When the reaction O-AlMeCl* + NH2 → O-AlCl(CH2)* + NH3 (hydrogen abstraction by a radical; following O-H* + AlMe2Cl → O-AlMeCl* + CH4; the grafted Al is bonded to one O and one OH of the surface) on α-cristobalite SiO2(101) with a single-silanol density of 4.9 nm⁻² (1.63 nm² cell) is calculated with HSE06-D3(BJ)//r2SCAN+rVV10 (remark: not checked against measurements; no other adsorption site was searched), the adsorption energy prior to reaction (negative values indicate binding) is -0.12 eV.